{"formula": "interstitial hydrogen close to the interface between pseudomorphic In0.5Ga0.5As and InP(001)", "case": "3.1 Å into the In0.5Ga0.5As from interface 1, bonded to 1 As at charge +1, bonded to 1 Ga at charge -1", "xc": "HISS", "remark": "one site in one model; shallow levels aren't counted", "thermodynamically stable charge state for all Fermi levels in the In0.5Ga0.5As gap [e]": 1}